Simulation summary

Crystal  System  Method  Remark  EA [eV]
Ga2SeS  sheet  PBEsol+SOC  doubtful  3.93